{"formula": "CrCuTe4", "sg": "P2/m, No. 10", "xc": "r2SCAN", "density of states within about 0.2 eV of the Fermi level [states/eV per atom]": 0.286, "spin polarisation near the Fermi level [%]": -23.27, "largest spin moment on one atom [μB]": 3.173}
{"formula": "FrYO2", "sg": "P63/mmc", "xc": "PET-MAD-S 1.6 (machine-learned potential)", "lowest optical phonon at the zone centre (negative if imaginary) [cm⁻¹]": 25.09}
{"formula": "LuHAt2", "sg": "P63/mmc, No. 194", "case": "P = 1 GPa", "xc": "r²SCAN+D3(BJ)", "volume [Å³ per atom]": 26.3}
{"formula": "Sr2AgAs", "sg": "Fm-3m, No. 225", "xc": "r2SCAN", "volume [Å³ per atom]": 28.1}
{"formula": "chalcopyrite GaAlP2", "xc": "PBEsol", "volume [Å³ per atom]": 20.3}
{"formula": "1T-HfTe2", "sg": "P-3m1", "xc": "vdW-DF3-opt2", "volume [Å³ per atom]": 30.0}
{"formula": "SmTlSe2", "sg": "R-3m", "xc": "LDA (VWN)", "density of states within about 0.2 eV of the Fermi level [states/eV per atom]": 3.152, "mean Fermi velocity [10⁵ m/s]": 0.559, "spin polarisation near the Fermi level [%]": 95.80, "largest spin moment on one atom [μB]": 5.373}
{"formula": "Rb2PdF5", "sg": "P4/mmm, No. 123", "case": "-2.4% isotropic strain within the (100) plane", "xc": "SevenNet-l3i5 (machine-learned potential)", "volume [Å³ per atom]": 20.1}